Simulation summary

r2SCAN+rVV10 run on ordered BaSe0.5S0.5 (Pmmn) finished: root-mean-square displacement of sulfur atoms along a at 298 K = 0.103 Å, b-axis RMS displacement of S at 298 K = 0.111 Å, root-mean-square displacement of sulfur along the c axis at 298 K = 0.105 Å
r2SCAN run on Pd2CoTe2 (Ibam) finished: root-mean-square displacement of tellurium atoms along a at 298 K = 0.082 Å, b-axis RMS displacement of Te at 298 K = 0.081 Å, root-mean-square displacement of tellurium along the c axis at 298 K = 0.082 Å
r2SCAN run on B-type aluminum metaphosphate (P2_1/c) finished: root-mean-square displacement of oxygen atoms along a at 298 K = 0.100 Å, b-axis RMS displacement of O at 298 K = 0.098 Å, root-mean-square displacement of oxygen along the c axis at 298 K = 0.097 Å
r2SCAN run on sodium indium tungstate (NaInW2O8) (P2/c) finished: root-mean-square displacement of tungsten atoms along a at 298 K = 0.073 Å, b-axis RMS displacement of W at 298 K = 0.068 Å, root-mean-square displacement of tungsten along the c axis at 298 K = 0.062 Å, root-mean-square displacement of oxygen atoms along a at 298 K = 0.089 Å, b-axis RMS displacement of O at 298 K = 0.090 Å, root-mean-square displacement of oxygen along the c axis at 298 K = 0.087 Å
r2SCAN run on Mo2MnMgN4 (P2/c) finished: root-mean-square displacement of magnesium atoms along a at 298 K = 0.056 Å, b-axis RMS displacement of Mg at 298 K = 0.065 Å, root-mean-square displacement of magnesium along the c axis at 298 K = 0.065 Å, root-mean-square displacement of manganese atoms along a at 298 K = 0.062 Å, b-axis RMS displacement of Mn at 298 K = 0.085 Å, root-mean-square displacement of manganese along the c axis at 298 K = 0.080 Å
r2SCAN+U run on FeMg7Si4O16 (P-1) finished: root-mean-square displacement of silicon atoms along a at 298 K = 0.052 Å, b-axis RMS displacement of Si at 298 K = 0.062 Å, root-mean-square displacement of silicon along the c axis at 298 K = 0.063 Å, root-mean-square displacement of oxygen atoms along a at 298 K = 0.067 Å, b-axis RMS displacement of O at 298 K = 0.073 Å, root-mean-square displacement of oxygen along the c axis at 298 K = 0.075 Å
r2SCAN run on AlCu2Se2S (Cc) finished: root-mean-square displacement of selenium atoms along a at 298 K = 0.097 Å, b-axis RMS displacement of Se at 298 K = 0.099 Å, root-mean-square displacement of selenium along the c axis at 298 K = 0.100 Å, root-mean-square displacement of sulfur atoms along a at 298 K = 0.097 Å, b-axis RMS displacement of S at 298 K = 0.095 Å, root-mean-square displacement of sulfur along the c axis at 298 K = 0.093 Å
r2SCAN run on Tb(SO4)F·H2O (P2_1/c) finished: root-mean-square displacement of terbium atoms along a at 298 K = 0.083 Å, b-axis RMS displacement of Tb at 298 K = 0.072 Å, root-mean-square displacement of terbium along the c axis at 298 K = 0.076 Å, root-mean-square displacement of hydrogen atoms along a at 298 K = 0.189 Å, b-axis RMS displacement of H at 298 K = 0.153 Å, root-mean-square displacement of hydrogen along the c axis at 298 K = 0.209 Å